{"compound": "Cu2PtF6", "space_group": "C2/c", "method": "r²SCAN+U+rVV10", "shortest Cu–F distance [Å]": 1.87, "shortest Pt–F distance [Å]": 1.96}
{"compound": "PtCu5", "space_group": "Cmmm", "method": "r2SCAN", "electronic density of states N(E_F) with SO coupling [per eV per atom]": 0.29, "E_coh (SOC) [eV atom⁻¹]": 4.20}